Computed values

FeMnCa2O5 [Pnma] was studied in r²SCAN+U (on a learned potential's structures, which DFT didn't relax again where its forces were small, with any size correction from that potential's own relaxations) (remark: here with no correction for the supercell's size), where its migration barrier for O by vacancies along the easiest path equals 1.34 eV.

inverse spinel NFO [Imma] was studied in r²SCAN+U (on a learned potential's structures, which DFT didn't relax again where its forces were small, with any size correction from that potential's own relaxations) (remark: here with no correction for the supercell's size), where its migration barrier for O by vacancies along the easiest path equals 0.94 eV.